DFT results

Compound, Space group, Method, Remark, Calculated band gap E_g [eV]
Ag3SbBr2Cl6, C2/m, r2SCAN+rVV10, -, 0.4
Pd2PrO4, I4_1/a, HSE06, 4f levels left out, 0.0
Y3Li4SbSe8, R-3m, r2SCAN, -, 1.8
ScCuFrF6, Imma, HSE06, -, 4.6